Calculated properties

According to HSEsol, the (112̄0) facet of RbHgBiBr₆ (space group P312) (14.6 Å slab) has an EA of 3.84 eV.
At the LDA level, the (100) surface of Ni6SnTeSe (space group I4mm) (7.4 Å film) shows an electronic density of states near the Fermi level (within about 0.2 eV) of 0.853 states/eV per atom.